Simulation summary

Compound	Symmetry	Case	Theory	Remark	Distance from the I atom to its nearest neighbour, Al (charge +2) [Å]	Displacement of the I atom from the lattice site (charge +2) [Å]	Distance from the I atom to its nearest neighbour, Al (charge +1) [Å]	Displacement of the I atom from the lattice site (charge +1) [Å]	Distance from the I atom to its nearest neighbour, Al (charge 0) [Å]	Displacement of the I atom from the lattice site (charge 0) [Å]
cubic GaAl3P4	P-43m, no. 215	I substituting for P (IP), alloy with ordered site occupancies	DD-RSH-CAM	this charge state isn't settled	2.75	0.01	2.73	0.02	2.71	0.11